DFT results

compound & system & functional & remark & change in n-type Schottky barrier height, ΔSBH_n (positive with rising EWF) [eV] \\
\hline
N replacing O in the TiN(111)/m-HfO$_2$(001)/TiN(111) MIM stack & 1.1 Å from the electrode's outer plane at interface 1, at a site bonded to 2 Hf + 1 Ti, 6.3×10¹³ per cm² & LAK & one site in one model; the defect moves or rebonds away from this site; only its sign was checked against measurements & -0.02 \\